{"compound": "initially bare α-Al2O3(0001), after adsorbing 7.3 HBr per nm²", "system": "1.37 nm² cell", "method": "HSE06//r2SCAN+rVV10", "remark": "a rebuilt layer, which a real surface needn't reach", "vacuum-referenced VBM of the slab's upper half [eV]": -8.13, "E_CBM − E_vac for the slab's top half [eV]": -2.51}
{"compound": "a rearranged form of bare monoclinic HfO2(001), after replacing 5.7 O per nm² by 2 F each", "system": "1.05 nm² cell", "method": "HSE06//r2SCAN+rVV10", "vacuum-referenced VBM of the slab's upper half [eV]": -9.72, "E_CBM − E_vac for the slab's top half [eV]": -3.53}
{"compound": "Si(100)-(2×1) with mixed OH/H termination, one OH and one H on every dimer, all OH on a common side of the row", "system": "A = 1.18 nm² per surface cell", "method": "HSE06//r2SCAN+rVV10", "vacuum-referenced VBM of the slab's upper half [eV]": -5.19, "E_CBM − E_vac for the slab's top half [eV]": -3.41}
{"compound": "rearranged model of F-containing a-SiO2 with HF adsorbed at an areal density of 0.7 nm⁻²", "system": "A = 1.45 nm² per surface cell", "method": "r2SCAN+rVV10", "remark": "a rebuilt layer, which a real surface needn't reach; one patch of a glass that a learned potential made", "vacuum-referenced VBM of the slab's upper half [eV]": -8.92, "E_CBM − E_vac for the slab's top half [eV]": -2.22}